First-principles data

- ordered Sn₀.₅Si₀.₅C [P6₃mc], uniaxially strained by +0.75% along [112̄0]: HSE06@PBE calculated min. direct gap 3.360 eV